First-principles data

1. PtSbAs (P213, no. 198), (001) slab, 6.2 Å film: N12-SX calculated lowest direct band-gap energy E_dir 0.730 eV
2. ScV4Ru5 (P4/mmm), (110) surface, 4.2 Å film: GGA-PBEsol work function Φ 4.5 eV
3. juangodoyite Na2CuC2O6 (P21/c), Mn substituting for Na, 1 in 8: HSE12s calculated highest occupied to lowest unoccupied eigenvalue gap 1.108 eV, total spin moment per cell 8 Bohr magnetons, largest single-site spin moment (m_max) 4.489 Bohr magnetons
4. CaPd2Sn, (100) film, about 8 Å thick (on the ordered crystal's own axes), with Pb for the outermost Sn: GGA-PBEsol work function Φ 3.4 eV
5. Y2Sn3Sb (I41/amd), neutral Y vacancy, 24-atom cell: OFR2 average DOS within approximately ±0.4 eV of the Fermi level 0.496 states/eV per atom
6. ordered CdSe0.75S0.25 (Amm2, no. 38): Stillinger-Weber (force field) Voigt–Reuss–Hill shear modulus 24.95 GPa, Young's modulus (Voigt–Reuss–Hill average) 64.53 GPa, CdSe–CdS mixing energy (P42/mnm endmembers as reference) 3.431 meV atom⁻¹, polycrystalline Poisson's ratio ν (Hill average) 0.293, vL (polycrystal) 4.095 km s⁻¹, polycrystalline transverse sound velocity 2.215 km s⁻¹
7. AuAg4In (C2/m, no. 12), (100) slab, 17.3 Å film: PET-OMat-S (machine-learned potential) surface energy σ 0.8 J/m^2
8. Cd4STe3 (Pmm2), Cl substituting for Te (site 2 of 2), 1 in 12: HSE calculated widest band gap in the vicinity of the Fermi level 1.209 eV, calculated highest occupied to lowest unoccupied eigenvalue gap 0.000 eV
9. Ta2W3 (P4/mmm, no. 123), (001) slab, 8.0 Å film: r²SCAN average DOS within approximately ±0.2 eV of the Fermi level 1.396 states/eV per atom
10. ordered Al0.5In0.5B2NSb2 (Cm, no. 8): HSE (remark: doubtful: it includes the strain energy of another functional's geometry) AlB2NSb2–InB2NSb2 mixing energy (P3m1 endmembers as reference) -13.36 meV atom⁻¹
11. Hf3TiS4Se4 (P-3m1), neutral Se vacancy (next to 3 Hf), 36-atom cell: r2SCAN+D3(BJ) mean outward relaxation of the nearest neighbours around the defect 0.263 Å, maximum atomic displacement in the host lattice 0.284 Å
12. In3Au3PdSn2 (P3m1, no. 156), Vac_In[0] (4-fold site), 36-atom cell: GGA-PBEsol average DOS within approximately ±0.4 eV of the Fermi level 0.375 states/eV per atom
13. Na5AsO4Te (P4/nmm, no. 129): HSE ρ 2.854 g/cm³, average nearest-neighbor distance 2.087 Å, lattice parameter a 7.450 Å, unit-cell edge length c 7.996 Å, avg. distance from As to its 4 NNs 1.689 Å
14. ZrTi3Mn2 (P4/mmm), Fe substituting for Mn, 1 in 8: r²SCAN lattice parameter a 3.005 Å, unit-cell edge length c 10.24 Å, average nearest-neighbor distance at the 8-coordinate dopant site 2.564 Å, relative change in volume per atom -0.310 %
15. Sc2NiIn (P4/mmm), neutral Sc interstitial, 32-atom cell: r²SCAN average DOS within approximately ±0.4 eV of the Fermi level 0.610 states/eV per atom
16. Lu2CAt2 (P-3m1, no. 164): r2SCAN+D3(BJ) V/N 27 Å³ per atom